DFT results

When B2NP (space group #31) is calculated with r²SCAN, the E_f is -0.4 eV/atom.

We ran PBEsol on Ba4Y3LuO10 (space group Cm) and found that its E_f is -3.2 eV/atom.

We ran SevenNet-l3i5 (machine-learned potential) on barium metastannate (space group #63) and found that its E_f is -2.1 eV/atom.

We ran mBEEF on the La-Y-In-Zn compound LaYInZn (space group #216) and found that its E_f is -0.5 eV/atom.

We ran rVV10 on Zr4Nb4SnGe3 (zirconium niobium tin germanide) (space group #38) (remark: doubtful: it includes the strain energy of another functional's geometry) and found that its E_f is -0.5 eV/atom.

When Na2SrGeCl6 (space group #146) is calculated with PBEsol, the E_f is -1.7 eV/atom.

We ran MACE-MPA-0 (machine-learned potential) on the Sr-Co-Al compound SrCo2Al9 (space group #191) and found that its E_f is -0.4 eV/atom.

When Zr4Si3Ge5 (space group Cm) is calculated with BEEF-vdW, the E_f is -0.6 eV/atom.

When CuYCl4 (space group I-4) is calculated with HSE06, the E_f is -1.7 eV/atom.

We ran LDA on the Y-Ni-In compound Y2NiIn (space group #123) and found that its E_f is -0.5 eV/atom.

We ran r²SCAN on YZrSnC (yttrium zirconium tin carbide) (space group #186) and found that its E_f is -0.8 eV/atom.

We ran r²SCAN on GaBr2I (space group #194) and found that its E_f is -0.4 eV/atom.

We ran r²SCAN on AlInSbBi (space group #25) and found that its E_f is -0.1 eV/atom.

We ran PET-OMAD-S (machine-learned potential) on lithium aluminum ditelluride (space group #164) and found that its E_f is -0.6 eV/atom.

When the Mn-Fe-Ga compound MnFeGa2 (space group #225) is calculated with PET-OMat-S (machine-learned potential), the E_f is -0.1 eV/atom.

We ran PET-MAD-S 1.6+D3(BJ) (machine-learned potential) on SiC2N4 (space group #224) and found that its E_f is -0.3 eV/atom.

We ran SCAN on Ba2MgH6 (space group P-3m1) and found that its E_f is -0.6 eV/atom.

When Cd2SiTe4 (space group #121) is calculated with GAM, the E_f is -0.2 eV/atom.

When BaAu2SiSe4 (space group I222) is calculated with MS-PBEl (remark: doubtful: it includes the strain energy of another functional's geometry), the E_f is -0.8 eV/atom.

When Sr2PdO4 (space group Cmmm) is calculated with HSE06, the E_f is -1.8 eV/atom.

We ran r²SCAN on the Ti-Rh compound TiRh7 (space group #225) and found that its E_f is -0.4 eV/atom.

We ran PBEsol on Cd3Hg2Se2Te3 (space group R3m) and found that its E_f is -0.3 eV/atom.

We ran PBEsol on Ti3N (titanium nitride) (space group #167) and found that its E_f is -1.1 eV/atom.

We ran HSE06 on the Mo-Ir-Pt compound MoIrPt8 (space group #83) and found that its E_f is -0.2 eV/atom.

When Mg2Sb2O7 (space group #12) is calculated with LDA, the E_f is -2.0 eV/atom.

We ran SevenNet-l3i5 (machine-learned potential) on the Ag-La-Co-Al compound AgLaCoAl2 (space group #123) and found that its E_f is -0.2 eV/atom.

When MgZn3TeSe3 (space group #6) is calculated with r²SCAN, the E_f is -0.9 eV/atom.

We ran PBEsol on AgBiSnS4 (silver bismuth tin sulfide) (space group #74) and found that its E_f is -0.3 eV/atom.

We ran HSE06 on CaBiSe3 (space group C2/m) and found that its E_f is -0.9 eV/atom.

We ran LAK on VTaCB (space group #187) and found that its E_f is -0.3 eV/atom.

When HfCoNiSi3 (space group R3m) is calculated with r²SCAN, the E_f is -0.5 eV/atom.

We ran LDA on LiSrRhF6 (lithium strontium rhodium fluoride) (space group #149) and found that its E_f is -2.9 eV/atom.